r²SCAN run on amorphous mixed oxide of indium, gallium and zinc in the atomic proportions 1:3:6, O atom (bonded to 1 In and 2 Zn; 3.29 Å from the defect) at an O vacancy (charge 0; the missing O was bonded to 1 Ga and 2 Zn; nearest metals Zn at 1.6 Å, Ga at 1.6 Å, Zn at 2.2 Å, Zn at 2.6 Å and Ga at 3.3 Å) (remark: such values missed their lab check; a learned potential made the glass) finished: oxygen-17 quadrupolar coupling C_Q = 4.55 MHz, asymmetry parameter η of the electric field gradient tensor = 0.23
LAK on r2SCAN geometries run on amorphous mixed oxide of indium, gallium and zinc in the atomic proportions 1:1:4, O atom (bonded to 4 Zn; 2.90 Å from the defect) at an O vacancy (charge +2; the missing O was bonded to 1 In and 3 Zn; nearest metals Zn at 2.4 Å, Zn at 2.4 Å, Zn at 2.4 Å, In at 2.6 Å and Zn at 3.1 Å) (remark: such values missed their lab check; a learned potential made the glass; includes a lasting rearrangement of the glass) finished: oxygen-17 quadrupolar coupling C_Q = 3.67 MHz
HSE06 on r2SCAN geometries run on amorphous In-Ga-Zn oxide (In:Ga:Zn = 2:1:1), O atom (bonded to 2 In and 1 Ga; 2.52 Å from the defect) at an O vacancy holding one H (charge +1; as H on metal; the missing O was bonded to 2 Ga and 1 Zn; nearest metals Ga at 1.8 Å, Zn at 1.9 Å, Ga at 2.6 Å, Ga at 2.7 Å and Ga at 3.7 Å) (remark: such values missed their lab check; a learned potential made the glass) finished: oxygen-17 quadrupolar coupling C_Q = 5.54 MHz
HSE06 on r2SCAN geometries run on amorphous mixed oxide of indium, gallium and zinc in the atomic proportions 4:2:3, O atom (neighbours Ga at 1.87 Å (which has 4 O), In at 2.13 Å (4 O), In at 2.28 Å (6 O), In at 2.40 Å (6 O); H at 2.15 Å; 2.15 Å from the defect) at an O vacancy holding one H (charge -1; as H on metal; the missing O was bonded to 2 In and 2 Ga; nearest metals In at 1.5 Å, Zn at 1.7 Å, In at 2.3 Å, Ga at 2.8 Å and Ga at 3.7 Å) (remark: such values missed their lab check; a learned potential made the glass; metals trap two of the electrons, and in HSE06 such forms are almost never as stable as charge +1) finished: oxygen-17 quadrupolar coupling C_Q = 3.65 MHz, asymmetry parameter η of the electric field gradient tensor = 0.83
r²SCAN run on glassy InGaZnO4, O atom (bonded to 3 In and 1 Zn; 2.95 Å from the defect) at an O vacancy holding one H (charge -1; as H on metal; the missing O was bonded to 1 In, 1 Ga and 1 Zn; nearest metals Zn at 2.0 Å, In at 2.1 Å, Ga at 2.2 Å, Ga at 2.6 Å and Ga at 2.9 Å) (remark: such values missed their lab check; a learned potential made the glass; it may ionize in a larger cell; metals trap two of the electrons, and in HSE06 such forms are almost never as stable as charge +1; the sign means little, as η is near 1) finished: oxygen-17 quadrupolar coupling C_Q = -2.34 MHz, asymmetry parameter η of the electric field gradient tensor = 0.94
HSE06 on r2SCAN geometries run on amorphous mixed oxide of indium, gallium and zinc in the atomic proportions 1:2:1, O atom (bonded to 2 In and 2 Ga; 2.53 Å from the defect) at interstitial H (charge -1; as H on metal; nearest metals Zn at 1.6 Å, Ga at 1.8 Å, In at 3.1 Å, Ga at 3.2 Å and Ga at 3.2 Å) (remark: such values missed their lab check; a learned potential made the glass; usually not the lowest form at this charge) finished: oxygen-17 quadrupolar coupling C_Q = 3.80 MHz
HSE06 on r2SCAN geometries run on amorphous In-Ga-O with In:Ga = 1:1, O atom (neighbours In at 2.08 Å (which has 5 O), In at 2.09 Å (5 O), In at 2.14 Å (6 O); 2.43 Å from the defect) at an O vacancy holding one H (charge +1; as H on metal; the missing O was bonded to 3 In and 1 Ga; nearest metals Ga at 1.9 Å, In at 2.2 Å, In at 2.5 Å, In at 2.8 Å and In at 3.2 Å) (remark: such values missed their lab check; a learned potential made the glass) finished: oxygen-17 quadrupolar coupling C_Q = 5.22 MHz, asymmetry parameter η of the electric field gradient tensor = 0.54
r²SCAN run on amorphous mixed oxide of indium, gallium and zinc in the atomic proportions 1:1:2, O atom (bonded to 1 In and 2 Ga at 1.87 to 2.26 Å), quenched sample no. 1, free of defects (remark: such values missed their lab check; a learned potential made the glass) finished: oxygen-17 quadrupolar coupling C_Q = -4.00 MHz, asymmetry parameter η of the electric field gradient tensor = 0.71
LAK on r2SCAN geometries run on amorphous In-Ga-Zn oxide (In:Ga:Zn = 3:1:1), O atom (bonded to 3 In at 2.10 to 2.14 Å) (the higher in coupling of 2 such), defect-free, quenched sample 3 (remark: such values missed their lab check; a learned potential made the glass) finished: oxygen-17 quadrupolar coupling C_Q = 4.79 MHz
LAK on r2SCAN geometries run on amorphous Ga-Zn oxide (Ga:Zn = 1:5), O atom (bonded to 3 Zn; 2.98 Å from the defect) at an O vacancy (charge +2; the missing O was bonded to 4 Zn; nearest metals Zn at 2.1 Å, Zn at 2.3 Å, Zn at 2.3 Å, Zn at 2.4 Å and Zn at 2.9 Å) (remark: such values missed their lab check; a learned potential made the glass) finished: oxygen-17 quadrupolar coupling C_Q = 5.01 MHz
r²SCAN run on amorphous mixed oxide of indium, gallium and zinc in the atomic proportions 5:1:3, O atom (bonded to 3 In at 2.07 to 2.12 Å), quenched sample no. 4, free of defects (remark: such values missed their lab check; a learned potential made the glass) finished: oxygen-17 quadrupolar coupling C_Q = 3.75 MHz, asymmetry parameter η of the electric field gradient tensor = 0.18
LAK on r2SCAN geometries run on amorphous mixed oxide of indium, gallium and zinc in the atomic proportions 1:4:1, O atom (bonded to 1 In, 2 Ga and 1 Zn at 1.93 to 2.35 Å), quenched sample no. 2, free of defects (remark: such values missed their lab check; a learned potential made the glass) finished: oxygen-17 quadrupolar coupling C_Q = -1.91 MHz
LAK on r2SCAN geometries run on amorphous In-Zn oxide (In:Zn = 1:5), O atom (bonded to 5 Zn at 2.04 to 2.13 Å), defect-free, quenched sample 1 (remark: such values missed their lab check; a learned potential made the glass) finished: oxygen-17 quadrupolar coupling C_Q = 1.30 MHz
LAK on r2SCAN geometries run on amorphous Ga-Zn-O with Ga:Zn = 5:1, O atom (bonded to 3 Ga; 3.78 Å from the defect) at an O vacancy holding one H (charge +1; as H on metal; the missing O was bonded to 3 Ga; nearest metals Ga at 1.8 Å, Ga at 2.0 Å, Ga at 2.0 Å, Zn at 3.2 Å and Ga at 3.4 Å) (remark: such values missed their lab check; a learned potential made the glass; includes a lasting rearrangement of the glass) finished: oxygen-17 quadrupolar coupling C_Q = 5.09 MHz
r²SCAN run on amorphous In-Zn-O with In:Zn = 1:3, O atom (bonded to 3 In and 2 Zn; 3.48 Å from the defect) at interstitial H (charge +1; as a hydroxyl; nearest metals Zn at 2.4 Å, Zn at 2.5 Å, Zn at 2.5 Å, Zn at 2.5 Å and In at 2.6 Å) (remark: such values missed their lab check; a learned potential made the glass; the sign means little, as η is near 1) finished: oxygen-17 quadrupolar coupling C_Q = 1.44 MHz, asymmetry parameter η of the electric field gradient tensor = 0.99
r²SCAN run on amorphous In-Zn oxide (In:Zn = 2:1), O atom (bonded to 1 In and 3 Zn; 3.55 Å from the defect) at interstitial H (charge +1; as a hydroxyl; nearest metals Zn at 2.4 Å, In at 2.7 Å, In at 2.7 Å, Zn at 2.8 Å and In at 2.9 Å) (remark: such values missed their lab check; a learned potential made the glass; includes a lasting rearrangement of the glass) finished: oxygen-17 quadrupolar coupling C_Q = 1.99 MHz, asymmetry parameter η of the electric field gradient tensor = 0.33
LAK on r2SCAN geometries run on amorphous In-Ga-Zn oxide (In:Ga:Zn = 3:1:2), O atom (bonded to 2 In and 1 Zn; to 2 In and 2 Zn without the defect; 2.47 Å from the defect) at interstitial H (charge +1; as a hydroxyl; nearest metals Zn at 2.5 Å, In at 2.5 Å, Zn at 2.7 Å, In at 2.8 Å and Ga at 3.5 Å) (remark: such values missed their lab check; a learned potential made the glass; includes a lasting rearrangement of the glass) finished: oxygen-17 quadrupolar coupling C_Q = 5.35 MHz
HSE06 on r2SCAN geometries run on amorphous mixed oxide of indium, gallium and zinc in the atomic proportions 1:3:2, O atom (bonded to 1 In and 2 Ga; 3.38 Å from the defect) at an O vacancy (charge +2; the missing O was bonded to 2 In, 1 Ga and 1 Zn; nearest metals Ga at 2.1 Å, In at 2.3 Å, Zn at 2.5 Å, In at 2.7 Å and Ga at 3.6 Å) (remark: such values missed their lab check; a learned potential made the glass; includes a lasting rearrangement of the glass) finished: oxygen-17 quadrupolar coupling C_Q = 4.42 MHz
r²SCAN run on glassy Ga2O3, O atom (bonded to 3 Ga; 3.83 Å from the defect) at an O vacancy holding two H (charge +2; as one H on metal and a hydroxyl; the missing O was bonded to 4 Ga; nearest metals Ga at 1.8 Å, Ga at 2.1 Å, Ga at 2.2 Å, Ga at 2.4 Å and Ga at 3.3 Å) (remark: such values missed their lab check; a learned potential made the glass) finished: oxygen-17 quadrupolar coupling C_Q = 5.64 MHz, asymmetry parameter η of the electric field gradient tensor = 0.60
LAK on r2SCAN geometries run on amorphous In-Zn-O with In:Zn = 1:2, O atom (bonded to 4 Zn; 2.72 Å from the defect) at interstitial H (charge -1; as H on metal; nearest metals Zn at 1.7 Å, Zn at 1.7 Å, Zn at 1.8 Å, Zn at 2.8 Å and In at 3.2 Å) (remark: such values missed their lab check; a learned potential made the glass; it may ionize in a larger cell; usually not the lowest form at this charge) finished: oxygen-17 quadrupolar coupling C_Q = 1.84 MHz
LAK on r2SCAN geometries run on amorphous Ga-Zn oxide (Ga:Zn = 2:1), O atom (bonded to 2 Ga and 1 Zn; 3.60 Å from the defect) at an O vacancy holding one H (charge -1; as H on metal; the missing O was bonded to 2 Ga and 1 Zn; nearest metals Ga at 1.4 Å, Zn at 1.5 Å, Ga at 2.1 Å, Zn at 3.1 Å and Ga at 3.3 Å) (remark: such values missed their lab check; a learned potential made the glass; metals trap two of the electrons, and in HSE06 such forms are almost never as stable as charge +1; the sign means little, as η is near 1) finished: oxygen-17 quadrupolar coupling C_Q = -5.14 MHz
r²SCAN run on amorphous mixed oxide of indium, gallium and zinc in the atomic proportions 2:2:1, O atom (bonded to 1 In and 2 Ga; 2.78 Å from the defect) at interstitial H (charge -1; as a hydroxyl; nearest metals Zn at 2.5 Å, Ga at 2.5 Å, In at 2.8 Å, Zn at 2.8 Å and In at 3.0 Å) (remark: such values missed their lab check; a learned potential made the glass; metals trap two of the electrons, and in HSE06 such forms are almost never as stable as charge +1) finished: oxygen-17 quadrupolar coupling C_Q = 5.52 MHz, asymmetry parameter η of the electric field gradient tensor = 0.25